{"compound": "Ta5N6", "space_group": "P6_3/mcm", "system": "H at a vacancy trap on the Ta sublattice, lowest-energy Ta site, H coordinated to 1 N", "method": "r2SCAN meta-GGA", "remark": "the real crystal is probably full of vacancies, unlike this ideal one", "H vibrational energy ħω (lowest of three modes, frozen host lattice) [meV]": 88, "second-lowest of the three local vibrational mode energies of H (host atoms fixed) [meV]": 124, "highest of the three localised-mode energies of hydrogen (frozen host) [meV]": 376}